Computed values

Within DFT (r2SCAN), C<sub>14</sub>H<sub>10</sub>Br<sub>2</sub> (P2<sub>1</sub>/c) (at 0.5 GPa) is found to have a hole mass (harmonic mean over directions) of 5.264 m_e.
ordered CdPbSb<sub>1.5</sub>P<sub>0.5</sub> (C2) was studied in DFT-PBEsol, where its formation energy equals 0.1 eV per atom.
RuIrNi3Al5 (Cm) was studied in DFT-PBEsol, where its formation energy equals -0.6 eV per atom.
Within DFT (r2SCAN), MgSnSi2O7 (C2) is found to have a mean electron effective mass of 0.46 electron masses.
Within PBEsol+DMFT, LiPdPt<sub>2</sub>Sc<sub>4</sub> (R-3m) (in the Sc<sub>4</sub>Pt<sub>2</sub>PdCu lattice) is found to have a largest lasting moment of a d shell in the paramagnet of 0.025 μB, a largest instantaneous moment of a d shell of 0.748 μB and a mass enhancement of the quasiparticles of 1.003.
Within DFT-PBEsol, chalcopyrite cadmium tin arsenide (-0.75% (110) biaxial strain) is found to have a theoretical band gap of 0.0 eV. Measurements on unstrained CdSnAs2 (chalcopyrite, I-42d) find a band gap of 0.26 eV.
HfNbSe2Te2 (C2/m) (+1% biaxial strain in the (100) plane, other dimensions held) was studied in SOGGA11, where its density of states within about 0.2 eV of the Fermi level equals 0.502 states/eV per atom.
AuRhFe (P4/nmm) was studied in DFT-PBEsol, where its net magnetic moment equals 1.0 μB per atom.
Within MACE-MPA-0 (machine-learned potential), Au<sub>2</sub>PtTi<sub>3</sub> (P4/mmm) is found to have a volume of 17 Å³ per atom.
Within r²SCAN+rVV10, WNbTaHfSi<sub>2</sub> (Ama2) is found to have a theoretical band gap of 0.0 eV.
Within r²SCAN+D3(BJ), α-krypton difluoride is found to have a theoretical smallest direct gap of 3.677 eV.
Within DFT-PBEsol, MgPbMn2Te4 (R3m) (remark: not the ground state) is found to have a net magnetic moment of 1.2 μB per atom.
Within DFT (r2SCAN), RuZrSi (P-62m) is found to have a density of states within about 0.2 eV of the Fermi level of 0.426 states/eV per atom.
ScCuTe<sub>2</sub> (I-42d) was studied in SevenNet-0 (machine-learned potential), where its shear modulus (Hill average) equals 9.43 GPa, its Young's modulus (Hill average) equals 26.52 GPa, its elastic constant C11 equals 56.24 GPa, its elastic constant C12 equals 44.59 GPa, its elastic constant C13 equals 42.13 GPa and its elastic constant C33 equals 53.64 GPa.
Within DFT (LDA), a nanosheet of ordered CdS<sub>0.5</sub>Se<sub>0.5</sub> is found to have a formation energy of -0.3 eV per atom.
CoLa<sub>2</sub>MgC (P4/mmm) was studied in hybrid DFT (HSE06) (remark: without LO-TO splitting), where its highest zone-center phonon frequency equals 655 cm⁻¹.